Calculated properties

4H-silicon carbide, Sc-Ga pair (ScSi–GaSi), in its lowest form at each charge / HSE (remark: the pair may not be bound; not checked against measurements) / lowest principal value of the force dipole tensor at defect charge q = -2, Fermi level at the top of the valence band (positive when it dilates the crystal) 19.5 eV / intermediate principal value of the elastic dipole tensor (positive = expansive) for charge state -2, Fermi level at the VBM 21.3 eV / largest eigenvalue of the defect force-dipole tensor at charge -2, with the Fermi level at the valence band edge (positive when the defect expands the lattice) 23.2 eV